Computed values

Crystal & Symmetry & System & Theory & Remark & Result \\
\hline
Pd3Se2 & R32 & neutral Se vacancy, 45-atom cell & HSE06 & - & average DOS within approximately ±0.4 eV of the Fermi level 0.353 states/eV per atom \\
Sn4GeSe10 & P-3m1 & - & rVV10 & - & average DOS within approximately ±0.4 eV of the Fermi level 0.271 states/eV per atom \\
Au$_2$Cu & I4/mmm, no. 139 & palladium at the gold position (PdAu), 1 in 18 & r2SCAN+rVV10 & doubtful: the cells may differ in a second way, such as a distortion that only some of them made, so their differences needn't come from the stated change & average DOS within approximately ±0.4 eV of the Fermi level 0.246 states/eV per atom \\
PrBi$_2$O$_4$Br & P4/mmm, no. 123 & - & r2SCAN & - & average DOS within approximately ±0.4 eV of the Fermi level 0.335 states/eV per atom; spin polarisation in the vicinity of the Fermi level 94.93 %; highest spin magnetic moment among all atomic sites 1.897 μB \\
La$_8$Sn$_5$P & I$\bar{4}$, no. 82 & - & HSE06 & - & average DOS within approximately ±0.4 eV of the Fermi level 0.555 states/eV per atom \\
TiMoNi$_2$Al$_4$ & Pmm2, no. 25 & manganese at the molybdenum position (MnMo), 1 in 4 & LDA & - & average DOS within approximately ±0.4 eV of the Fermi level 0.729 states/eV per atom; spin polarisation in the vicinity of the Fermi level -3.16 %; total magnetization of the cell 1.575 μB; highest spin magnetic moment among all atomic sites 2.018 μB \\
Ti$_3$CrAl$_2$C$_2$ & P3m1, no. 156 & vanadium at the titanium position (site 3 of 3), 1 in 12 & r2SCAN & - & average DOS within approximately ±0.4 eV of the Fermi level 0.490 states/eV per atom \\
TiVPt$_6$ & P4/mmm, no. 123 & - & r2SCAN & - & average DOS within approximately ±0.4 eV of the Fermi level 0.645 states/eV per atom; spin polarisation in the vicinity of the Fermi level 43.88 %; highest spin magnetic moment among all atomic sites 1.811 μB \\
WMnPd14 & P4/mmm & neutral Pd vacancy (site 3 of 5), 32-atom cell & HISS & doubtful: the cells may be in different spin or electronic states, so their differences needn't come from the stated change & average DOS within approximately ±0.4 eV of the Fermi level 0.474 states/eV per atom; spin polarisation in the vicinity of the Fermi level -17.71 %; total magnetization of the cell 9.637 μB \\
Ti$_3$SnH & Pm$\bar{3}$m, no. 221 & - & PBEsol & - & average DOS within approximately ±0.4 eV of the Fermi level 1.027 states/eV per atom \\
Ba$_2$Tb$_2$Co$_4$O$_{11}$ & Pmmm, no. 47 & neutral missing cobalt atom (VCo) (6-fold site), 38-atom cell & PBEsol & - & average DOS within approximately ±0.4 eV of the Fermi level 1.214 states/eV per atom; spin polarisation in the vicinity of the Fermi level -81.17 %; total magnetization of the cell 33.96 μB; highest spin magnetic moment among all atomic sites 6.019 μB \\
Ta$_3$Sn & Pm$\bar{3}$n, no. 223 & tungsten at the tantalum position (WTa), 1 in 24 & PBEsol & - & average DOS within approximately ±0.4 eV of the Fermi level 0.952 states/eV per atom \\
Sc$_2$SnAs & R$\bar{3}$m, no. 166 & - & HSE12s & - & average DOS within approximately ±0.4 eV of the Fermi level 0.296 states/eV per atom \\
Ta$_3$W$_2$Mo & Pm, no. 6 & - & r2SCAN+D3(BJ) & - & average DOS within approximately ±0.4 eV of the Fermi level 0.716 states/eV per atom \\
In$_4$Au$_3$SnBi & P3m1, no. 156 & - & HSE06 & - & average DOS within approximately ±0.4 eV of the Fermi level 0.313 states/eV per atom \\
ZrCuAl$_2$ & C2/m, no. 12 & neutral copper-on-aluminum antisite (CuAl), 36-atom cell & r2SCAN & - & average DOS within approximately ±0.4 eV of the Fermi level 0.385 states/eV per atom \\
Ti$_2$WNi & Fm$\bar{3}$m, no. 225 & neutral nickel-on-tungsten antisite (NiW), 32-atom cell & SG4 & - & average DOS within approximately ±0.4 eV of the Fermi level 0.804 states/eV per atom \\
beta-LiSn & I4$_1$/amd, no. 141 & - & AM05 & - & average DOS within approximately ±0.4 eV of the Fermi level 0.280 states/eV per atom \\
ZrPd$_4$Al$_3$ & R$\bar{3}$m, no. 166 & hafnium at the zirconium position (HfZr), 1 in 4 & HISS & - & average DOS within approximately ±0.4 eV of the Fermi level 0.346 states/eV per atom \\
Co$_2$NiAl & I$\bar{4}$m2, no. 119 & neutral aluminum-on-cobalt antisite (AlCo) (site 1 of 2), 32-atom cell & r2SCAN & - & average DOS within approximately ±0.4 eV of the Fermi level 0.761 states/eV per atom; spin polarisation in the vicinity of the Fermi level -53.73 %; total magnetization of the cell 23.5 μB; highest spin magnetic moment among all atomic sites 1.804 μB \\
YIn$_{15}$P$_{16}$ & Im$\bar{3}$m, no. 229 & - & PBEsol & - & average DOS within approximately ±0.4 eV of the Fermi level 0.480 states/eV per atom \\
2H-silver & - & substitutional niobium impurity (NbAg), 6.25% Nb & WC & - & average DOS within approximately ±0.4 eV of the Fermi level 0.419 states/eV per atom \\
RbF2 & I4/mmm & Ba substituting for Rb, 1 in 8 & HSE06 & - & average DOS within approximately ±0.4 eV of the Fermi level 0.771 states/eV per atom \\
Zr$_3$Ta$_3$Al$_2$C$_4$ & P3m1, no. 156 & neutral missing carbon atom (VC) (site 4 of 4), 36-atom cell & HSE06 & - & average DOS within approximately ±0.4 eV of the Fermi level 0.295 states/eV per atom \\